Computed values

* wolframite-type ZnWO4, (001)-oriented surface, 4.9 Å slab: PBEsol electron affinity 3.99 eV
* Pb4SnSe5 (space group R-3m), (11-20)-oriented surface, 4.4 Å slab: r²SCAN electron affinity 3.24 eV
* rock-salt SnP, Ge(P) defect, 1 out of 16: PBEsol substitution energy E_sub 0.43 eV
* InGaS3 (space group C2/m), (110)-oriented surface, 11.0 Å slab: WC (remark: doubtful: it includes the strain energy of another functional's geometry) specific surface energy 0.63 J/m²
* WMo2S6, neutral Mo-on-W antisite in a sheet, 36-atom cell: PBE electron affinity 4.08 eV
* TiWAl6 (space group C2/m), (010) surface, 9.5 Å film: PBE electron work function 4.33 eV
* wurtzite MgTe (space group P63mc), P substituting for Te, 1 in 18: MACE-MPA-0 (machine-learned potential) substitution energy E_sub 0.76 eV
* Zn4Zr2SiGeN8 (space group P1): PBE electron effective mass 0.39 m_0